According to r²SCAN+U, CrV2O6 (P-1, no. 2) has a site moments (Cr) of 2.42 μB.
At the DFT (r2SCAN) level, Y4Cu3Al (Pmm2, no. 25) shows a site moments (Al) of 0.01 μB.
According to r²SCAN+U+rVV10, Cu2AuF8 (P-1, no. 2) has a site moments (Cu) of 1.00 μB.
At the r²SCAN+rVV10 level, Rb2HgUCl6 (P21/m, no. 11) shows a site moments (U) of 1.87 μB.
According to r²SCAN+rVV10, PuNI (P4/nmm, no. 129) has a site moments (Pu) of 3.66 μB, a site moments (N) of -0.23 μB and a site moments (I) of -0.05 μB.
According to r²SCAN+U, Mn2FeO4 (C2/c, no. 15) has a site moments (Fe) of -3.94 μB.
According to DFT (r2SCAN), NaFeIO6 (P312, no. 149) has a site moments (Fe) of 1.66 μB.
According to DFT (r2SCAN), CoFeTe4 (P21/c, no. 14) has a site moments (Co) of 1.09 μB and a site moments (Fe) of 2.33 μB.
According to r²SCAN+rVV10, Li3NpCl8 (R-3m, no. 166) has a site moments (Np) of 2.17 μB.
According to DFT (r2SCAN), CeHTe (P63/mmc) has a site moments (Ce) of 0.95 μB.
At the DFT (r2SCAN) level, Y3Fe2CoNi6 (R-3m) shows a site moments (Fe) of 2.89 μB, a site moments (Co) of 1.57 μB and a site moments (Ni) of 0.46 μB.
At the r²SCAN+rVV10 level, NpNBr (P4/nmm, no. 129) shows a site moments (Np) of 2.70 μB and a site moments (N) of -0.21 μB.
According to DFT (r2SCAN), MnAl3 (Pnma) has a site moments (Mn) of 3.00 μB.
At the DFT (r2SCAN) level, Li4Pu3S8 (R-3m, no. 166) shows a site moments (Pu) of 4.03 μB.
According to r²SCAN+U, Co2FeO4 (P4122, no. 91) has a site moments (Fe) of 3.98 μB.
At the r²SCAN+U+rVV10 level, K2EuCuCl6 (P-1, no. 2) shows a site moments (Eu) of 6.42 μB and a site moments (Cu) of -0.32 μB.
According to r²SCAN+U, Sr3Mn2WO9 (C2/c, no. 15) has a site moments (Mn) of 3.45 μB and a site moments (W) of 0.04 μB.
At the r²SCAN+rVV10 level, Cs2LiNpCl6 (Fm-3m, no. 225) shows a site moments (Np) of 3.67 μB.
At the DFT (r2SCAN) level, NiPd2 (Immm, no. 71) shows a site moments (Pd) of 0.28 μB.
According to r²SCAN+rVV10, (O2)RhF5 (C2/m) has a site moments (Rh) of 0.79 μB and a site moments (O) of -0.45 μB.
At the DFT (r2SCAN) level, Sc4RuAg (P4/mmm, no. 123) shows a site moments (Ru) of 0.09 μB.
At the DFT (r2SCAN) level, Ce2Sc2Si2O (I4/mmm) shows a site moments (Sc) of 0.11 μB.